Ag2ZnSiSe4 (I-4) by TASK -> calculated direct–fundamental bandgap difference (TASK) 0.00 eV
GaSiO3 (I41/a) by TASK -> calculated direct–fundamental bandgap difference (TASK) 0.02 eV
ZnBaO$_2$ (P3$_1$21, #152) by TASK -> calculated direct–fundamental bandgap difference (TASK) 0.02 eV
InAl3Te4 (P63mc) by TASK -> calculated direct–fundamental bandgap difference (TASK) 0.74 eV
Sn$_3$In$_4$O$_{12}$ (P-1, #2) by TASK -> calculated direct–fundamental bandgap difference (TASK) 0.04 eV
CuBSeS (Cc, #9) by TASK -> calculated direct–fundamental bandgap difference (TASK) 0.00 eV